According to r2SCAN, tetragonal MgGa$_{2}$Se$_{4}$ (magnesium gallium selenide) (P$\bar{4}$2m) has a single-crystal elastic constant C44 of 25.67 GPa, a ν$_{H}$ of 0.281, a longitudinal sound speed in the polycrystalline material of 4.063 km s⁻¹, a transverse sound velocity v$_{t}$ of the polycrystalline aggregate of 2.243 km s⁻¹ and a Debye temperature (elastic) of 253.3 K.